[r2SCAN meta-GGA] NaHg2InO4 (space group P-3m1): E_form = -0.91 eV/atom
[r2SCAN+rVV10] Sc₂Nb₂C₃ (scandium niobium carbide) (space group R3̄m, rhombohedral): crystal density = 5.49 g/cm3, energy relative to competing phases = 27 meV atom⁻¹, atomisation energy per atom = 7.18 eV/atom, electronic DOS g(EF) = 0.22 per eV per atom
[HSE06 hybrid DFT] Ga₇Sb₅Se₂I₂ (space group Imm2, orthorhombic): theoretical minimum direct energy gap = 0.87 eV
[r2SCAN meta-GGA] intermetallic Mg₃Cd (space group I4/mmm, tetragonal): crystal density = 3.55 g/cm3, energy relative to competing phases = 30 meV atom⁻¹, atomisation energy per atom = 1.60 eV/atom, electronic DOS g(EF) = 0.36 per eV per atom